Formula	Symmetry	System	Theory	Remark	Result
alpha-cristobalite SiO2 (101) surface carrying 4.9 × 10¹⁴ single silanols/cm²	-	band of the torsion of OH bonded to Si (mixed with the Si-O stretch of OH bonded to Hf and Si; one mode per cell) at the reacting site after the step O-Hf(OMe)3* → O-HfH(OMe)2* + H2C=O (earlier: Hf(OMe)4 monomer binds at O-H and loses OMe as MeOH), in-plane cell area of 1.6 nm²	DFT-PBEsol	not checked against measurements; another conformer than in r2SCAN+rVV10; the product may have lower forms; rough, from few k-points	per-cell infrared absorption intensity summed over x and y in the surface plane 12 km/mol
amorphous In-Zn mixed oxide with a molar In-to-Zn ratio of 1:5	-	Zn atom (bonded to 4 O; 3.50 Å from the defect) at interstitial H (charge +1; as a hydroxyl; nearest metals Zn at 2.4 Å, Zn at 2.4 Å, Zn at 2.5 Å, Zn at 2.6 Å and Zn at 2.7 Å)	LAK on r²SCAN geometries	such values missed their lab check; a learned potential made the glass; includes a lasting rearrangement of the glass	⁶⁷Zn quadrupolar coupling constant C_Q -7.3 MHz
antipolar o-HfO2 (Pbca) with 6.25% of cation sites occupied by Al and 6.25% by V	-	cell and ions relaxed to zero stress, single Hf28Al2V2O64 SQS cell	HSE06 on r²SCAN+rVV10 geometries	not checked against measurements	highest occupied electronic level measured from that of the polar Pca2_1 structure, with energies lined up at the anions 0.03 eV; conduction band minimum relative to that of the polar Pca21 phase (aligned at the anions) -0.25 eV
Mg-doped GaAlAs2 (P-4m2, 6.25% of Al sites substituted, 6.8×10²⁰ cm⁻³)	-	periodically doped ordered alloy, neutral impurities, r2SCAN cell parameters from before doping, excluding SOC	HSE06 on r²SCAN geometries	this method missed its lab check	increase in the optical absorption threshold energy 0.197 eV; hole optical effective mass 0.483 mₑ; unscreened free-carrier plasma energy 1.40 eV
bare WC(0001), ending in W	-	ordered monolayer of the thiol C6H6S (R-SH → RS* + ½ H2, R = phenyl), molecules packed at 3.42 per nm², 1 to a cell	optB88-vdW on rev-vdW-DF2 geometries	not checked against measurements; noisy by about 0.05 eV	surface work function prior to functionalisation 5.07 eV
Si(100)-(2×1), with one H on each dimer atom	-	reaction Si-H* + Cu(hfac)2 → Si-Cu(hfac)* + Hhfac (ligand exchange on a hydrogen-ended surface), 1.18 nm² cell	r²SCAN+rVV10	crowded by its periodic images	zero-point vibrational energy (ZPVE) correction to the barrier height, measured from the adsorbed state -0.10 eV; zero-point correction to ETS, with the separated reactants as the zero of energy -0.10 eV
SiHI3(ads) on HfSi(210) (Si-term., b < c < a)	-	-	optB88-vdW//rev-vdW-DF2	the same calculation in rev-vdW-DF2 missed its lab check; an adsorbate has partly split; some starts fell apart, so it may be short-lived	binding energy to the surface (negative if bound) -2.55 eV; E_form (ref. HI(g), SiH4(g), H2(g)) -4.61 eV
As vacancy near the pseudomorphic Al0.25Ga0.75As/GaAs(001) interface	-	distance from interface 1 into GaAs = 9.2 Å, 4 bonds to Ga	TASK	one site in one model; the same calculation in HSE06 missed its lab check	effective Hubbard correlation energy U of the defect at charge +2 -0.33 eV; effective Hubbard correlation energy U of the defect at charge +1 1.06 eV; effective Hubbard correlation energy U of the defect at charge 0 -0.10 eV
adsorbed Si3H8 reacting with adsorbed F to give adsorbed SiH3SiH2SiH2 plus adsorbed HF on the Si-terminated (10-12) surface of NbSi2 precovered with 16.3 F per nm²	-	in-plane cell area 1.53 nm²	harmonic transition-state theory on optB88-vdW//rev-vdW-DF2	the same calculation in rev-vdW-DF2 missed its lab check on clean surfaces' barriers; the surface itself rearranges; the layer rearranges into a lower form than its reference; it may split as it lands; the layer rearranges into a higher form than its reference, and a lower one may exist; the layer has a lower arrangement that the search missed; may include a further rebuilding of the surface	base-10 logarithm of the per-site forward rate constant in s⁻¹ at 200 °C and unit coverages -9.7; base-10 logarithm of the per-site forward rate constant in s⁻¹ at 300 °C and unit coverages -5.9; base-10 logarithm of the per-site forward rate constant in s⁻¹ at 400 °C and unit coverages -3.2
antipolar orthorhombic (Pbca) HfO2 doped with 6.25 cat.% Nd, charge-compensated by oxygen vacancies on 1.56% of the O sites	-	film constrained in plane to the (111) net of the polar phase, biaxially strained by +2%, own lowest-energy orientation, alloy modeled by one Hf30Nd2O63 SQS	DFT-r2SCAN	not checked against measurements	smallest pseudocubic lattice constant 5.104 Å; intermediate axis length of the pseudocubic unit cell 5.120 Å; longest pseudocubic lattice constant 5.294 Å
bixbyite indium sesquioxide	Ia-3, cubic	complex of a gallium substitutional on indium and a carbon substitutional on oxygen (GaIn–CO), charge +4, C1 symmetry, local vibrational mode: the 2nd highest of 3 found about its light atoms	DFT-r2SCAN	its lab check passed, but had no case like this; the defect has a further local mode, which wasn't calculated	harmonic isotopic shift Δν relative to ¹²C on ¹³C labeling of the defect's C atom -31.0 cm⁻¹
Sn-doped Σ13 (31-40)[0001] symmetric tilt grain boundary in hcp Ru	-	areal solute density 1/0.83 nm⁻²	DFT-r2SCAN	not checked against measurements; the host has moments that may be an artifact	ΔE_seg,FS from substitutional bulk Ru, minimum-energy site on either fracture surface, negative if bound -2.99 eV
Ba_Al at the 180° domain wall parallel to (11-20) in hexagonal wurtzite AlN	-	armchair IDB with a defect of charge -1 per 107 Å² of wall, coherent flat-wall migration	PBEsol on r²SCAN+rVV10 geometries	not checked against measurements; uncorrected for its images' field, which can attract the wall	energy barrier for the DW to step through the point defect, easy direction of motion 1.929 eV; ΔE‡ of the domain-wall step through the defect, harder direction 1.929 eV; overall activation energy for the domain wall to cross the defect, easier direction 2.278 eV; highest overall energy barrier for domain-wall motion past the defect in the harder direction 2.279 eV
hexagonal germanium oxide	-	hydrogen in an interstitial position (H_i), M_tot = 1 μ_B at q = 0, M_tot = 0 μ_B at q = -1	HISS	one charge is never the lowest (negative U)	mass-weighted displacement ΔQ between charge states 0 and -1 9.66 amu^½ Å; peak atomic displacement for the 0/-1 charge-state pair 0.90 Å
gas-phase ligand-exchange reaction Hf(CH3O)2(CH3)2 + Al(CH3)3 → Hf(CH3O)(CH3)3 + Al(CH3O)(CH3)2	-	-	collision-limit rate theory on r²SCAN-D4//ωB97X-D3(BJ)	not checked against measurements; no saddle was found, and the real rate may be far lower; the pair may be trapped as a complex	log10 k∞ at 100 °C (upper limit, k∞ in cm³ molecule⁻¹ s⁻¹) -15.8; log10 k∞ at 200 °C (upper limit, k∞ in cm³ molecule⁻¹ s⁻¹) -14.4; log10 k∞ at 300 °C (upper limit, k∞ in cm³ molecule⁻¹ s⁻¹) -13.4; log10 k∞ at 400 °C (upper limit, k∞ in cm³ molecule⁻¹ s⁻¹) -12.7
Al_4 on OH-covered monoclinic HfO2(-111) (terminal OH: 2.3 nm⁻², bridging OH: 2.3 nm⁻²)	-	lowest-energy isomer identified, without surface reaction	DFT-PBEsol	the same calculation in r2SCAN+rVV10 missed its lab check	binding energy per atom relative to isolated adatoms (positive = bound) 0.43 eV; excess energy per atom relative to the bulk metal 1.08 eV; mean adsorption energy per atom relative to free atoms (positive = exothermic) 2.73 eV